{"formula": "a-HfO2 with OH coverage of 6.7 nm⁻²", "case": "Cl atom (in Cl2Hf; bonded to Hf; accepting an H bond from O) of the adsorbed product of the step O-H* + O-HfCl3* → (O)2HfCl2* + HCl (earlier: HfCl4 binds at O-H and loses Cl as HCl), surface coverage 0.84 nm⁻²", "xc": "r2SCAN ΔSCF on r2SCAN+rVV10 geometries", "remark": "its lab check passed, but had no case like this; one small patch, and a learned potential made the glass; the product may have lower forms", "Cl 2p3/2 core ionization energy (relative to the vacuum level of the surface with no adsorbate, calibrated using one experimental peak) [eV]": 203.01}
{"formula": "bare cubic TaN(100), distorted", "case": "Cl atom (bonded to B) of intact adsorbed BCl3, coverage 0.65 per nm²", "xc": "RPBE ΔSCF on r2SCAN+rVV10 geometries", "remark": "its lab check passed, but had no case like this; the thin slab distorts; the surface is metastable, as it has a lower form; the slab is probably too thin, so it may be 0.4 eV off; a bond of the surface opens", "Cl 2p3/2 binding energy (referenced to the Fermi level, calibrated to one measured line) [eV]": 200.33}
{"formula": "(-111)-oriented monoclinic ZrO2 after surface hydroxylation (4.5 × 10¹⁴ OH/cm² in bridging sites)", "case": "Cl atom (in Cl4Ta; bonded to Ta) of the adsorbed product of the step O-H* + TaCl5 → O-TaCl4* + HCl, surface coverage 0.75 nm⁻²", "xc": "HSE06 ΔSCF on r2SCAN+rVV10 geometries", "remark": "its lab check passed, but had no case like this; the product may have lower forms", "Cl 2p3/2 core ionization energy (relative to the vacuum level of the surface with no adsorbate, calibrated using one experimental peak) [eV]": 203.17}
{"formula": "a-SiO2 with OH coverage of 4.1 nm⁻²", "case": "Cl atom (in Cl3Mo; bonded to Mo; accepting an H bond from O; one of 3 alike) of the adsorbed product of the step O-H* + O-MoCl4* → (O)2MoCl3* + HCl (earlier: MoCl5 binds at O-H and loses Cl as HCl), surface coverage 0.69 nm⁻²", "xc": "r2SCAN ΔSCF on r2SCAN+rVV10 geometries", "remark": "its lab check passed, but had no case like this; one small patch, and a learned potential made the glass; the surface is metastable, as it has a lower form; the product may have lower forms", "Cl 2p3/2 core ionization energy (relative to the vacuum level of the surface with no adsorbate, calibrated using one experimental peak) [eV]": 204.89}
{"formula": "hydroxylated wurtzite ZnO(0001), with 5.6 bridging OH per nm²", "case": "Cl atom (bonded to B) of intact adsorbed BCl3, coverage 0.92 per nm²", "xc": "HSE06 ΔSCF on r2SCAN+rVV10 geometries", "remark": "its lab check passed, but had no case like this; the slab has an unscreened polarization field; the slab's own field lowers the top's lines by roughly 0.2 eV against the substrate's; at best metastable, as a reacted form is lower; a bond of the surface opens", "Cl 2p3/2 core ionization energy (relative to the vacuum level of the surface with no adsorbate, calibrated using one experimental peak) [eV]": 202.07}
{"formula": "bare TiN (100) substrate", "case": "Cl atom (in Cl3Si; bonded to Si) of the adsorbed product of the step SiCl3* → SiCl2* + Cl* (earlier: Si2Cl6 dissociates at its bond to SiCl3; SiCl3 = trichlorosilyl), surface coverage 0.86 nm⁻²", "xc": "PBEsol ΔSCF on r2SCAN+rVV10 geometries", "remark": "its lab check passed, but had no case like this; the program warned about the relaxation's electronic state; the product may have lower forms; a charge-transfer final state, so the main line may lie higher", "Cl 2p3/2 binding energy (referenced to the Fermi level, calibrated to one measured line) [eV]": 199.64}
{"formula": "Ge(100)(2×1) with 0.5 ML OH and 0.5 ML H paired on each dimer, with OH confined to one side of the row", "case": "Cl atom (in Cl3Zr; bonded to Zr; one of 3 alike) of the adsorbed product of the step O-H* + ZrCl4 → O-ZrCl3* + HCl, surface coverage 0.78 nm⁻²", "xc": "PBEsol ΔSCF on r2SCAN+rVV10 geometries", "remark": "its lab check passed, but had no case like this; the product may have lower forms", "Cl 2p3/2 core ionization energy (relative to the vacuum level of the surface with no adsorbate, calibrated using one experimental peak) [eV]": 202.89}